Crystal & Space group & System & Theory & Remark & ¹⁷O A_iso [MHz] & Oxygen-17 anisotropic hyperfine constant b, defined by A∥ = a + 2b [MHz] & ¹⁷O quadrupole coupling constant [MHz] & Spin density integrated over the atom's Voronoi cell [electrons] \\
\hline
monoclinic HfO2 & - & substitutional chromium on the hafnium site (Cr_{Hf}), charge +2, spin 1, about C1 symmetry, nucleus: O with 3 Hf at 2.17 to 2.41 Å and 1 Cr at 2.18 Å, 2.18 Å from the atom with the most spin & PBEsol on HSE06 geometries & a lower, rearranged state exists; not a gapped ground state in this method & -2.41 & -5.49 & -1.90 & 0.071 \\
low quartz (SiO2) & - & aluminum-aluminum pair (Al_{Si}–Al_{Si}), charge -1, spin 1/2, about C1 symmetry, nucleus: O with 1 Si at 1.58 Å and 1 Al at 1.71 Å, 2.67 Å from the atom with the most spin & DD-PBE0 on HSE06 geometries & - & -11.1 & -4.83 & -3.68 & 0.024 \\
α-Al2O3 & #167 & vacancy-chlorine pair (v_{Al}–Cl_{O}), charge +1, spin 1/2, about C1 symmetry, nucleus: O with 3 Al at 1.88 to 1.92 Å, with the most spin & PBEsol on HSE06 geometries & the ground state is unsure & -42.3 & -77.6 & -6.84 & 0.482 \\